First-principles data

At the PBE+D3(BJ) level, the (100) surface of ZnSnO3 [C2/m] (19.0 Å film) shows a computed electronic band gap of 0.57 eV. In the lab, ZnSnO3 (phase not stated) shows a band gap of 3.5 eV (1e+20 carriers per cm³). At the DFT (r2SCAN) level, CaMn2P2 (11-20) [P-3m1, #164] (slab thickness = 5.6 Å) shows a computed electronic band gap of 0.00 eV. At the HSE03 level, BiSbTe3 [C2/m, #12] shows a computed electronic band gap of 0.19 eV. According to PBE+D3(BJ), an atomically thin sheet of Ni3TeP3Cl3 [R3, #146] (1 layer thick) has a computed electronic band gap of 0.00 eV. At the SCAN level, Cd2HgS2Te [P3m1] shows a computed electronic band gap of 0.00 eV. At the hybrid DFT (HSE06) level, ordered In0.5Ga0.5Se [P1, #1] shows a computed electronic band gap of 1.38 eV. According to PBE+D3(BJ), GaAlNP (11-20) [R3m, #160] (slab thickness = 5.3 Å) has a computed electronic band gap of 0.65 eV. At the hybrid DFT (HSE06) level, sidorenkite (Na3MnCPO7) shows a computed electronic band gap of 4.48 eV. At the DFT (PBE) level, the (010) surface of WMoSi4 [P21/m] (4.6 Å film) shows a computed electronic band gap of 0.00 eV. According to WC, CaAl2Ga2O7 [P-1] has a computed electronic band gap of 3.11 eV. At the rSCAN level, a sheet of LiCuBr2 [P-4m2] (4 layers) shows a computed electronic band gap of 2.37 eV. At the PBEsol+D3 level, an atomically thin sheet of BiSbS3 [Cm, #8] (1 layer thick) shows a computed electronic band gap of 1.14 eV.